orthorhombic disilicon dinitride oxide (Si2N2O) (space group Cmc21), nickel dopant on a silicon site (Ni_Si), charge -1, spin 3/2, about C1 symmetry, nucleus: Si with 1 O at 1.59 Å and 3 N at 1.73 to 1.74 Å, 3.15 Å from the atom with the most spin; HSE06; atomic spin population (Voronoi partitioning): 0.010 electrons; PAW-sphere s spin population of the atom: 0.002 electrons; integrated p spin density inside the atomic PAW sphere: 0.004 electrons; d-projected spin magnetization within the atom's PAW sphere: 0.005 electrons
uncoated RuAl(110) substrate, ordered monolayer of the carboxylic acid C7H5F9O2 (R-COOH → RCOO* + ½ H2, R = 1H,1H,2H,2H-perfluorohexyl), 2.66 molecules/nm², 1 per cell; r2SCAN+rVV10 on rev-vdW-DF2 geometries (remark: this kind of calculation missed its lab check; r2SCAN+rVV10's magnetism here may be an artefact; such changes were mostly too negative); coating-induced work function change: -0.82 eV
diffusion of the pair of substitutional Sb and a vacancy on Si sites along the (101) twin boundary in C54 TiSi2, with a the shortest axis and c the longest; RPBE (remark: not checked against measurements); ΔE_m ([010]): 1.84 eV; ΔE_m ([-101]): 1.53 eV; migration barrier along the easiest direction, referenced to bulk: 0.63 eV; migration barrier in the easiest direction minus the bulk's, plus the segregation energy: -0.39 eV
intermediate in the aqueous cleavage of the Ga-N bond of Ga(NH2)2(NH3)-NHGa(NH2)2(NH3) (a cluster model of GaN) by H2O2 (keeping its O-O bond), 3 further explicit waters, etchant at 1 mol/L, a path on which the metal first binds the new group; at this point: with the bond whole and a new group other than water on the metal; ωB97M-V/SMD//B3LYP-D4; Wiberg bond index of the Ga–N bond to the leaving group: 0.47; charge of the central Ga in Knizia's intrinsic atomic orbital scheme: 1.16 e; leaving N atom charge (IAO): -0.91 e
monoclinic hafnium oxide (space group P21/c), vanadium dopant on a hafnium site, charge 0, spin 1/2, about C1 symmetry, nucleus: O with 1 V at 1.84 Å and 2 Hf at 2.14 to 2.18 Å, 1.84 Å from the atom with the most spin; DD-PBE0 on HSE06 geometries; isotropic ¹⁷O hyperfine constant A_iso: 7.16 MHz; anisotropic ¹⁷O hyperfine coupling constant b (A∥ = a + 2b): -6.16 MHz; C_Q(¹⁷O): -2.58 MHz; atomic spin population (Voronoi partitioning): -0.012 electrons
Cu(100) (clean surface), surface Cu atom (bonded to 8 Cu, and to C of the adsorbate; 0.1 Å above the adsorbate-free surface's top heavy atom) beside intact adsorbed acetylacetone (enol), adsorption density 0.99 nm⁻²; RPBE ΔSCF on r2SCAN+rVV10 geometries (remark: its lab check passed, but had no case like this); Cu 2p3/2 BE (vs. E_F, one-point calibration to experiment): 932.81 eV; ΔBE(Cu 2p3/2) vs. the substrate peak: 0.00 eV
beta-silicon nitride, vanadium dopant on a silicon site, charge -1, spin 1, about Cs symmetry, nucleus: N with 2 Si at 1.68 Å and 1 V at 1.88 Å, 1.88 Å from the atom with the most spin; PBEsol on HSE06 geometries; a_iso(¹⁴N): -3.91 MHz; dipolar hyperfine coupling T of ¹⁴N (A∥ = A_iso + 2T): 0.34 MHz; e²Qq/h (¹⁴N): 1.06 MHz; atomic spin population (Voronoi partitioning): 0.010 electrons
RhAl (space group Pm-3m), Re on Rh's site, rich limits set by the pure elements or spontaneous vacancies, ignoring other compounds; optB86b-vdW on r2SCAN geometries (remark: not checked against measurements); dissolution energy of Re from bulk Re (Rh-rich): 1.59 eV; dissolution energy of Re from bulk Re (Al-rich): -0.14 eV
gaseous Si(NH2)3, name: triamidosilicon; binary-encounter-Bethe (BEB) theory on G0W0 levels//ωB97X-D3(BJ) (remark: not checked against measurements); energy of the electron-impact ionisation cross-section maximum: 71 eV
monoclinic ZrO2 (space group P21/c), Ca on Zr's site next to F on O's site, charge 0, spin 1/2, on the O site with 3 Zr at a mean 2.09 Å, about C1 symmetry, nucleus: Zr with 7 O at 2.05 to 2.27 Å, 3.24 Å from the atom with the most spin; PBEsol on HSE06 geometries (remark: this charge is never the stable one); ⁹¹Zr quadrupole coupling constant C_Q: -23.3 MHz; atomic spin population (Voronoi partitioning): -0.003 electrons
H2/Mo(110) with 2.3 EtCp nm⁻² preadsorbed, A = 1.75 nm²; rev-vdW-DF2 (remark: this method missed its lab check on clean surfaces; an adsorbed state may be short-lived; it may split as it lands; the clean surface's cell may differ in width); ΔΔE_ads vs. clean surface (positive = weaker binding): 0.24 eV
α-cristobalite SiO2(101) surface with a single-silanol density of 4.9 nm⁻², reaction O-AlMe(OiPr)* + OH → O-Al(OH)(OiPr)* + Me (ligand's substitution by a radical; following O-H* + AlMe2(OiPr) → O-AlMe(OiPr)* + CH4; the grafted Al is bonded to one O and one OH of the surface), surface supercell of 1.63 nm²; rev-vdW-DF2//r2SCAN+rVV10 (remark: not checked against measurements; an electron probably moves on adsorption; the surface has already gained unpaired spins); energy of adsorption before reaction, with negative values for bound states: -1.87 eV
reaction H2* + I* → HI* + H* on Al-terminated D023-ZrAl3(110); rev-vdW-DF2 (remark: this method missed its lab check); ΔE‡ from the separately adsorbed reactants: 1.56 eV
a-InGaZnO (In:Ga:Zn = 2:1:3), O atom (bonded to 2 In, 1 Ga and 1 Zn; 2.77 Å from the defect) at an O vacancy holding one H (charge -1; as H on metal; the missing O was bonded to 2 In and 1 Ga; nearest metals In at 1.9 Å, Ga at 1.9 Å, In at 2.4 Å, Zn at 2.6 Å and Zn at 3.3 Å); LAK on r2SCAN geometries (remark: such values missed their lab check; a learned potential made the glass; it may ionize in a larger cell; metals trap two of the electrons, and in HSE06 such forms are almost never as stable as charge +1); ¹⁷O quadrupole coupling constant (C_Q): -2.53 MHz
Sr-doped wurtzite Zn0.67Mg0.33O with Sr on 16.7% of cation sites, fully relaxed, single Zn24Mg16Sr8O48 SQS; HSE06 (remark: this method missed its lab check); calculated electronic band gap (counting any defect levels): 3.47 eV
Zr atom occupying an Ir site in amorphous Ir45Ta55, arithmetic mean over sites; PBEsol on r2SCAN geometries (remark: not checked against measurements; a learned potential made the glass; only 2 sites gave a value); ΔE_sub, reference: bulk Zr, bulk Ir: 1.02 eV
zircon-type hafnium silicate, titanium–nitrogen defect pair (Ti_Hf–N_O), charge -1, atom: Ti with 1 N at 1.83 Å and 7 O at 2.08 to 2.49 Å, part of the defect; PBEsol ΔSCF on r2SCAN geometries (remark: such values missed their lab check, which had only other elements); Ti 2p XPS chemical shift vs. Ti on the Hf site (q = 0): -1.36 eV
wurtzite GaN with 16.7% Li and 16.7% Ta on the cation sublattice, unstressed single-domain crystal, disorder represented by a single Ga32Li8Ta8N48 quasirandom cell; r2SCAN+rVV10 (remark: this method missed its lab check); piezoelectric coefficient d31: -3.2 pm/V; piezoelectric coefficient d15: -3.2 pm/V
non-crystalline In-Zn oxide of metal composition In:Zn = 1:5, O atom (bonded to 4 Zn; 2.93 Å from the defect) at an O vacancy holding two H (charge 0; as two H on metals; the missing O was bonded to 4 Zn; nearest metals Zn at 1.9 Å, Zn at 1.9 Å, Zn at 2.3 Å, Zn at 2.4 Å and Zn at 3.1 Å); r2SCAN (remark: not checked against measurements; a learned potential made the glass; with the core hole its sign may differ); initial-state contribution to the O 1s binding energy shift from the average over O atoms in the defect-free film: 0.33 eV; O 1s binding energy shift without final-state effects, relative to the same atom in the absence of the defect: 0.36 eV
amorphous In-Ga-Zn oxide (In:Ga:Zn = 4:1:1), O atom (bonded to 2 In and 1 Ga; 2.97 Å from the defect) at an O vacancy (charge 0; the missing O was bonded to 3 In and 1 Zn; nearest metals In at 1.9 Å, In at 2.2 Å, Zn at 2.5 Å, In at 2.6 Å and Ga at 3.2 Å); r2SCAN (remark: such values missed their lab check; a learned potential made the glass); ¹⁷O quadrupole coupling constant (C_Q): 3.87 MHz; quadrupolar asymmetry: 0.47
an In dangling bond (backed by two As and two O) with added Cl near the interface of Al2O3 on In-terminated InAs(001), 1.0 Å into the InAs from interface 1, the upper cation-terminated (001) face of InAs against Al2O3; HSE06 (remark: one site in one model; the passivant also bonds to other atoms); total spin magnetic moment (q = 0): 0.00 μB; shortest bond length of the Cl atom, to In, charge state 0: 2.561 Å; Q(Cl) from IAO analysis, charge state 0: -0.27 e
non-crystalline In-Ga oxide of metal composition In:Ga = 1:1, In atom (bonded to 6 O at 2.05 to 2.44 Å), pristine, quenched model 6; r2SCAN with semicore states (remark: such values missed their lab check, which had only other elements; a learned potential made the glass); ¹¹⁵In NQCC (C_Q): 358 MHz
bare Au(111), ordered monolayer of the thiol C11H24OS (R-SH → RS* + ½ H2, R = 11-hydroxyundecyl), 3.92 molecules per nm², 2 per cell; optB88-vdW on rev-vdW-DF2 geometries (remark: this kind of calculation missed its lab check; without the metal adatoms that real thiolates bind; such changes were mostly too negative; noisy by about 0.05 eV; without the herringbone reconstruction); coating-induced work function change: -1.16 eV
clean InAs(001)-β2(2×4), reaction Ga(C2H5)3(g) → Ga(C2H5)2* + C2H5* (dissociative adsorption) at the two atoms of one dimer (bare As and bare As), the dimer is a top one, 2.96 nm² cell; HSE06-D3(BJ)//r2SCAN+rVV10 (remark: not checked against measurements); energy of adsorption before reaction, with negative values for bound states: -1.20 eV; energy of the product relative to the separated reactants: -1.99 eV